DFT results

## Hf₃O₈Zr (space group P4̄3m)
mTASK results
CBM effective mass: 1.15 m_e